Simulation summary

- amorphous mixed oxide of indium, gallium and zinc in the atomic proportions 1:3:6, Zn atom (neighbours O at 1.95, 2.00, 2.05 and 2.29 Å; nearest metal Ga at 2.75 Å; 1.85 Å from the defect) at an O vacancy (charge +1; the missing O was bonded to 1 Ga and 3 Zn; nearest metals Ga at 1.8 Å, Zn at 1.9 Å, Zn at 2.1 Å, Zn at 2.6 Å and Ga at 3.1 Å): HSE06 on r²SCAN geometries (remark: a learned potential made the glass; this form is never the stable one in HSE06) net s spin on the atom (in its PAW sphere) 0.053 electrons, net p spin on the atom (in its PAW sphere) 0.044 electrons, net d spin on the atom (in its PAW sphere) 0.006 electrons
- splitting of adsorbed SiI3N(CH3)2 into adsorbed SiI2N(CH3)2 and one iodine adatom on the silicon-terminated (210) face of TiSi (axis lengths b < c < a): rev-vdW-DF2 (remark: this method missed its lab check) activation barrier from the adsorbed reactant 0.09 eV, energy of the transition state relative to the gas-phase reactant -1.28 eV
- amorphous Ta2O5 film surface with an areal OH density of 4.7/nm², tricarbonyl(trimethylenemethane)ruthenium adsorbed on a full inhibitor layer of acetylacetone (enol) (bound by Hacac + OH* → C5H7O2* + H2O; 3.1 per nm²), less one molecule per cell,, supercell area 1.27 nm², p_gas = 10 Pa: transition-state theory on r²SCAN+rVV10 (remark: not checked against measurements; one patch of a glass that a learned potential made; the slab has a lower form; with estimated vibrations) log10 of the equilibrium fractional coverage by the intact molecule, ignoring reactions (250 °C) -6.1
- Zr + Xe system (two neutral atoms in free space), head-on impact, CM-frame energies, lowest electronic state obtained: scalar-relativistic Hartree-Fock (remark: not checked against measurements) distance of closest approach (at 1000 eV) 0.711 Å, distance of closest approach (at 3000 eV) 0.505 Å